Computed values

HSE06 gives a trigonal Hf2TaC2N(11-20) slab (space group P3m1, #156) (9.6 Å slab) a calculated E_gap of 0.00 eV.
PBEsol predicts that Si-site Sn (SnSi) (next to 2 Fe and 7 Zr) in orthorhombic Zr3Fe2Si3 (space group Cmcm, #63) (site fraction 1/18) has a ΔE_sub of 1.22 eV.
PET-OMat-S (machine-learned potential) gives a neutral vacant Sn site (VSn) in monoclinic Y4SnPTe2 (space group P2/m, #10) (vs. pure elements, 32 atoms/cell) a defect formation enthalpy ΔHf of 2.13 eV.
WC predicts that Ga substituting for Pt (next to 4 Au and 8 Pt) in Pt6AuIn (space group P4/mmm) (1 in 24) (remark: doubtful: it includes the strain energy of another functional's geometry) has a ΔE_sub of -1.08 eV.
LDA predicts that a sheet of Ni5SnSe2 (space group I4/mmm) (2 layers) has a WF of 4.88 eV.
r2SCAN gives a neutral vacant Se site (VSe) (next to 1 Sn and 2 Ti) in a sheet of ZrTi2SnSe8 (vs. pure elements, 24 atoms/cell) a defect formation enthalpy ΔHf of 0.94 eV.
HSE06+D3(BJ) gives an ultrathin sheet of monoclinic Zr3Ti2S10 (space group C2/m, #12) (2 monolayers) a calculated E_gap of 1.38 eV.
r2SCAN predicts that triclinic MgIn2SeSTe2 (space group P1, #1) (remark: doubtful) has a hole effective mass mh* harmonically averaged over directions of 0.342 m_0.
LDA predicts that a tetragonal VWGeSi3(110) slab (space group P4mm, #99) (4.5 Å slab) has a WF of 4.68 eV.
r2SCAN predicts that a neutral Pt antisite on the Sb site (PtSb) in cubic Pt7Sb (space group Fm-3m, #225) (cell size N_atoms = 32) has an average outward breathing displacement of the defect's nearest neighbours of -0.008 Å and a maximum atomic displacement in the host lattice of 0.008 Å.
r2SCAN predicts that the (010) surface of Y2Rh2Zn (space group C2/c) (10.6 Å film) has a mean nearest-neighbour (NN) spacing of 2.615 Å, a slab thickness d between the centres of the outermost atoms of 9.424 Å and a shortest interatomic distance d_min of 2.513 Å.
HSE06 predicts that a (100) slab of LaIr2Al2 (with a thickness of about 8 Å, orientation given in the ordered crystal's own axes) has an average DOS within approximately ±0.2 eV of the Fermi level of 0.444 states/eV per atom.